Formula & Space group & Case & Theory & Result \\
\hline
monoclinic WGeSiO6 & P2 & -1.6% equibiaxial strain in (010) & rev-vdW-DF2 & longest distance from Si to its first shell of neighbours 1.677 Å; strain normal to the (010) plane 1.981 % \\
hcp Cu & - & uniaxial strain ε = +3% along [11-20] & DFT-LDA & lowest optical phonon at the zone centre (negative if imaginary) 107.5 cm⁻¹ \\
orthorhombic SrMn2O3 & Cmmm & - & CHGNet 0.3.0 (machine-learned potential) & volume 15.1 Å³ per atom \\
monoclinic Cr2VAs2I2 & C2/m & uniaxial strain ε = +1.6% along [001] & GGA-PBEsol & volume 22.6 Å³ per atom \\
cubic ZrCu2Hg & Fm-3m & - & GGA-PBE & volume 16.5 Å³ per atom \\
trigonal HfTiVN3 & P3m1 & - & MS2 & density of states within about 0.2 eV of the Fermi level 0.483 states/eV per atom \\
PbMn5SeTe5 & P3m1 & - & RPBE & largest spin moment on one atom 4.264 μB \\
tetragonal Y4Pd4AlBi & P4/m & - & GGA-PBE & volume 22.3 Å³ per atom \\
rhombohedral HfNb3N4 & R-3m & pressure: 2 GPa & vdW-DF-cx & density of states within about 0.2 eV of the Fermi level 0.392 states/eV per atom \\
orthorhombic ordered Si0.5Ge0.5 & Pmma & -2.4% uniaxial deformation along [001], cell otherwise fixed & Tersoff (force field) & energy relative to the unstrained cell 5.450 meV/atom; uniaxial stress, positive in tension -3.458 GPa \\
trigonal GeBi2Sb2Se7 & P3m1 & - & DFT-LDA & volume 25.4 Å³ per atom \\
monoclinic Ta2NbPAs2 & Pm & - & r²SCAN & density of states within about 0.2 eV of the Fermi level 0.331 states/eV per atom \\